Calculated properties

compound, symmetry, method, hole mass (harmonic mean over directions) [m_e], shear modulus (Hill average) [GPa], Young's modulus (Hill average) [GPa], elastic constant C11 [GPa], elastic constant C12 [GPa]
ScInN2, R-3m, PBEsol, 0.409, 110.3, 278.5, 385.3, 113.7